Q: What does rev-vdW-DF2 give for substitutional Zr at a site 4.4 Å below the Mo(110) surface?
A: The height of the zirconium atom over the uppermost atoms of the pristine surface is -4.34 angstrom, the Zr displacement from the ideal lattice site is 0.03 angstrom, the shortest Zr–Mo distance is 2.77 angstrom, the Bader charge on Zr is 1.05 e and the Δr$_{max}$ (host atoms) is 0.08 angstrom.